First-principles data

Calculations on the reaction O-SiMe2(NMe2)* + H2O → O-SiMe2(OH)* + HNMe2 (co-reactant's ligand exchange; following O-H* + SiMe2(NMe2)2 → O-SiMe2(NMe2)* + HNMe2; the grafted Si is bonded to one O of the surface) on amorphous SiO2 with 4.1 OH per nm² (1.45 nm² cell) with rev-vdW-DF2//r²SCAN+rVV10 (remark: not checked against measurements; one patch of a glass that a learned potential made) yield an E_ads of the unreacted molecule (negative = bound) of -0.54 eV, a reaction energy ΔE, separated reactants → separated products of -0.38 eV, a reaction energy ΔE, separated reactants → adsorbed products (before desorption) of -0.69 eV and an E_des of the gaseous product of 0.31 eV.
Calculations on the reaction Si-H* + InMe3 → Si-InMe2* + CH4 (ligand exchange on a hydrogen-ended surface) on Si(100)-2×1 with both atoms of every dimer capped by a single H (1.18 nm² cell) with ωB97M-V//r²SCAN+rVV10 with a CCSD(T) cluster correction (remark: not checked against measurements) yield an E_ads of the unreacted molecule (negative = bound) of -0.54 eV, a reaction energy ΔE, separated reactants → separated products of -1.21 eV, a reaction energy ΔE, separated reactants → adsorbed products (before desorption) of -1.42 eV and an E_des of the gaseous product of 0.21 eV.